O2 adsorbed on the Al/Co termination of CoAl(110) by rev-vdW-DF2 (remark: some starts fell apart, so it may be short-lived) -> zero-point energy change on adsorption 0.03 eV, net Bader charge on the adsorbate -1.37 e, work function change on adsorption (one adsorbate per 0.91 nm²) 0.47 eV, highest harmonic wavenumber of the adsorbate 578 cm-1
Al(Me-amd)I2 adsorbed on Al/Ni-terminated NiAl(110), Me-amd: N,N'-dimethylacetamidinate by rev-vdW-DF2 (remark: some starts fell apart, so it may be short-lived) -> zero-point energy change on adsorption 0.04 eV, net Bader charge on the adsorbate -0.41 e, work function change on adsorption (one adsorbate per 0.94 nm²) -0.72 eV, highest harmonic wavenumber of the adsorbate 3078 cm-1
AlCl adsorbed on the Mo(110) surface by rev-vdW-DF2 (remark: some starts fell apart, so it may be short-lived) -> zero-point energy change on adsorption 0.04 eV, net Bader charge on the adsorbate 0.31 e, work function change on adsorption (one adsorbate per 1.12 nm²) 0.49 eV, highest harmonic wavenumber of the adsorbate 539 cm-1
Si2H6(ads) on the mixed Si–Ti termination of C54-TiSi2(131) (unit cell edges a < b < c) by rev-vdW-DF2 -> zero-point energy change on adsorption -0.02 eV, net Bader charge on the adsorbate -0.68 e, work function change on adsorption (one adsorbate per 1.11 nm²) 0.18 eV, highest harmonic wavenumber of the adsorbate 2136 cm-1
RhF5 adsorbed on Rh(111) by rev-vdW-DF2 -> zero-point energy change on adsorption 0.01 eV, net Bader charge on the adsorbate -1.32 e, work function change on adsorption (one adsorbate per 1.01 nm²) 1.52 eV, highest harmonic wavenumber of the adsorbate 576 cm-1
Ir(Me-amd)(CO)2 adsorbed on Al/Ir-terminated IrAl(110), Me-amd: N,N'-dimethylacetamidinate by rev-vdW-DF2 -> zero-point energy change on adsorption 0.04 eV, net Bader charge on the adsorbate -1.07 e, work function change on adsorption (one adsorbate per 1.79 nm²) -0.59 eV, highest harmonic wavenumber of the adsorbate 3086 cm-1
TiI3 adsorbed at the Al-terminated γ-TiAl(110) surface by rev-vdW-DF2 -> zero-point energy change on adsorption 0.02 eV, net Bader charge on the adsorbate -0.75 e, work function change on adsorption (one adsorbate per 1.37 nm²) 0.24 eV, highest harmonic wavenumber of the adsorbate 235 cm-1
HI adsorbed on the Ni(111) surface by rev-vdW-DF2 (remark: some starts fell apart, so it may be short-lived) -> zero-point energy change on adsorption 0.02 eV, net Bader charge on the adsorbate 0.13 e, work function change on adsorption (one adsorbate per 0.85 nm²) -0.80 eV, highest harmonic wavenumber of the adsorbate 1820 cm-1
AlClI2 adsorbed on the Al/Rh termination of RhAl(110) by rev-vdW-DF2 (remark: a pose with a barely broken bond is lower; some starts fell apart, so it may be short-lived) -> zero-point energy change on adsorption 0.01 eV, net Bader charge on the adsorbate 0.21 e, work function change on adsorption (one adsorbate per 1.01 nm²) 0.14 eV, highest harmonic wavenumber of the adsorbate 485 cm-1
cyclo[CH(CH2CH3)CH2CH2CH2CH2CH2] adsorbed on Ru(10-15) by rev-vdW-DF2 -> zero-point energy change on adsorption -0.08 eV, net Bader charge on the adsorbate 0.00 e, work function change on adsorption (one adsorbate per 1.35 nm²) -0.76 eV, highest harmonic wavenumber of the adsorbate 3016 cm-1
SiF3I on the Ni/Si-terminated NiSi(010) surface (b < a < c setting) by rev-vdW-DF2 -> zero-point energy change on adsorption 0.01 eV, net Bader charge on the adsorbate 0.01 e, work function change on adsorption (one adsorbate per 1.16 nm²) -0.20 eV, highest harmonic wavenumber of the adsorbate 948 cm-1
adsorbed SiH3N(C(CH3)(NCH(CH3)2))(CH(CH3)2) on CoSi2(110) (Co/Si termination) by rev-vdW-DF2 (remark: some starts fell apart, so it may be short-lived) -> zero-point energy change on adsorption -0.03 eV, net Bader charge on the adsorbate 0.00 e, work function change on adsorption (one adsorbate per 1.62 nm²) -0.41 eV, highest harmonic wavenumber of the adsorbate 3041 cm-1